Simulation summary

Formula & Space group & System & Method & Remark & net μ_spin per cell [μ_B] & Maximum site-projected spin moment [μ_B] \\
\hline
cubic AlFeCrHf & F-43m, #216 & neutral vacancy on the hafnium sublattice, calculated in a cell of 32 atoms & GGA-PBEsol & doubtful: the moment doesn't fit the electron count, so bands are partly filled on this k-mesh & 16.23 & 2.519 \\
rhombohedral calcium stannate (CaSnO3) & R-3, #148 & gadolinium incorporated on the calcium sublattice, with 25% gadolinium & GGA-PBEsol & doubtful & 6.836 & 6.780 \\
monoclinic gallium(III) selenide & - & chromium incorporated on the gallium sublattice (site 2 of 2), 1 out of 12 & GGA-PBEsol & - & 3 & 2.709 \\
cubic Al2RuTi & F-43m, #216 & neutral antisite titanium on the ruthenium sublattice, calculated in a cell of 32 atoms & TASK & doubtful: the moment doesn't fit the electron count, so bands are partly filled on this k-mesh & 3.704 & 1.119 \\